formula, case, method, remark, result
ligand redistribution Nb(CH3O)5(g) + Al(CH3)3(g) → Nb(CH3O)4(CH3)(g) + Al(CH3O)(CH3)2(g), -, ωB97X-D3(BJ), -, S(products) − S(reactants) at 298 K and 1 bar 17.2 J/(mol K); change in zero-point energy on reaction 2.7 kJ mol⁻¹
O(2×2)/Ru(0001) surface with hcp-site O at 1/4 ML coverage, "C atom (in C2H6N; bonded to 3 H and N; C-N 1.47 Å) of the adsorbed product of the step Hf(NMe2)4 → Hf(NMe2)3* + NMe2*, adsorbate coverage of 0.99 per nm²", r²SCAN on r²SCAN+rVV10 geometries, the product may have lower forms, "ground-state Bader charge of C 0.36 e; Q_Bader of C (final state, incl. core-hole charge) -0.79 e; Bader electrons gained by the adsorbate upon core-hole creation (overestimates the charge transfer) 0.58"
"amorphous mixed oxide of indium, gallium and zinc in the atomic proportions 1:1:2", "O atom (bonded to 2 In, 1 Ga and 1 Zn; 3.05 Å from the defect) at an O vacancy holding two H (charge +2; as one H on metal and a hydroxyl; the missing O was bonded to 1 In, 1 Ga and 2 Zn; nearest metals In at 2.0 Å, Zn at 2.2 Å, Zn at 2.4 Å, Ga at 2.6 Å and Zn at 3.5 Å)", LAK on r²SCAN geometries, such values missed their lab check; a learned potential made the glass; includes a lasting rearrangement of the glass, C_Q(¹⁷O) -3.63 MHz
InGaZnO4 in the amorphous phase, "12 O atoms (those within 4 Å of the defect) at an O vacancy (charge +2; the missing O was bonded to 1 In and 3 Zn; nearest metals Zn at 2.0 Å, In at 2.2 Å, Zn at 2.4 Å, Zn at 2.7 Å and Zn at 3.3 Å)", r2SCAN, "not checked against measurements; a learned potential made the glass; includes a lasting rearrangement of the glass; without the cell's charged background, about 0.2 eV higher per unit of positive charge", average initial-state O 1s BE shift vs. the same atoms in the defect-free cell 0.16 eV
β-Si3N4(0001) with 6.0 NH2 and 6.0 NH per nm², "band of the antisymmetric N-H stretch of weakly hydrogen-bonded NH2 bonded to Hf and Si (one mode per cell) at the reacting site after the step N-HfCl3* + NH3 → N-HfCl2(NH2)* + HCl (earlier: HfCl4 binds at N-H and loses Cl as HCl), 1.5 nm² cell", rev-vdW-DF2, such values missed their lab check in r2SCAN+rVV10; the product may have lower forms, ω_harm 3473 cm⁻¹
lone Cu adatom on an Sn-doped Cu(100) surface (1/4 of top-layer sites substituted), -, transition-state theory on RPBE with r²SCAN+rVV10's prefactor, "not checked against measurements; the adatom is partly embedded, or the surface buckles under it; probably depends on the cell's size; the added element's arrangement is assumed; the prefactor is assumed, and may be tenfold off", rate constant k_ex(25 °C) per path for exchange with a surface atom 3.6e+06 s⁻¹; rate constant k_ex(100 °C) per path for exchange with a surface atom 6.4e+07 s⁻¹; rate constant k_ex(250 °C) per path for exchange with a surface atom 1.7e+09 s⁻¹; rate constant k_ex(400 °C) per path for exchange with a surface atom 1.1e+10 s⁻¹
AlSb, C_Al center, HSE06, "unreliable, as a larger cell changes the relaxation energy greatly; this method missed its lab check on levels", mean energy of the phonons coupled to electron capture by a center of charge +1 32 meV
Rh adatom on the Al-terminated RhAl(210) surface (CsCl structure), "bulk-terminated, minimum-surface-energy termination", RPBE + transition-state theory with r²SCAN vibrations, the same calculation in r2SCAN missed its lab check on pure metals' adatoms; a lower path may exist; uses lower magnetic states in which it wasn't relaxed, "lg D_defect (D in cm²/s, 300 °C, ⊥ [001]) -21.9; common logarithm of the surface mass-transport product δD (cm³/s) across [001] in stoichiometric material at 100 °C -46.0; common logarithm of the surface mass-transport product δD (cm³/s) across [001] in stoichiometric material at 300 °C -32.8; common logarithm of the surface mass-transport product δD (cm³/s) across [001] in stoichiometric material at 400 °C -29.1"